DFT results

Sr4N2BrI (space group R-3m), substitutional oxygen impurity at the nitrogen site (O_N), 1-in-8 replacement by MS-PBEl (remark: doubtful: it includes the strain energy of another functional's geometry) → substitution energy -2.6 eV